DFT results

Crystal & Symmetry & Case & Theory & Remark & Result \\
\hline
short-circuited Mo(110)/Hf0.5Zr0.5O2(001)/Mo(110) capacitor with a polar Pca2_1 film & - & 8 cation planes thick, ordered alloy, bcc Mo strained to fit the film, abrupt single-domain model, polarization counted from cubic fluorite, with 1/2 O removed for each outermost cation at its top interface, polarized away from the top interface & HSE06 band edges on the r2SCAN+rVV10 line-up & this method missed its lab check & electron Schottky barrier height with polarization pointing away from the interface 1.90 eV; Φn (P pointing toward the interface) 1.87 eV; hole SBH at the interface on the tail side of the polarization vector 3.87 eV; EF − EV at the interface that the polarisation points towards 3.90 eV \\
YAl3N4 & Cm & phosphorus incorporated on the aluminum sublattice, alloy with ordered site occupancy, 2a crystallographic site with 4 adjacent nitrogen atoms, 1.96 Å away on average & r2SCAN with HSE06 band edges & a charge may not be stable & ZPL energy for hole capture by the -3 charge state 3.46 eV; Franck–Condon shift for hole capture at charge -3 1.30 eV; average vibrational quantum for hole capture by a center of charge -3 39 meV; lower bound on the Huang–Rhys factor S for hole capture in charge state -3 33.3; classical hole capture barrier (q = -3) 0.90 eV; emission FWHM at 300 K for hole capture in charge state -3 0.66 eV \\